According to transition-state theory on rev-vdW-DF2//r2SCAN+rVV10 (no better than guessing on published processes), the initial uptake of MoCl5 after the inhibitor butanal (100 Pa; a full layer wherever it stays) on bare Mo(110) versus AlN(0001), with NH2 on three in four of the top Al atoms and NH3 on the rest (precursor at 10 Pa) (remark: this method missed its lab check on sticking probabilities; first steps on ideal surfaces, not a film's selectivity; this approach missed its lab check on selectivity; uptake on AlN is rough; uptake on Mo(110) is rough) has a log10 of the uptake rate on Mo(110) over that on AlN (250 °C) of -1.9.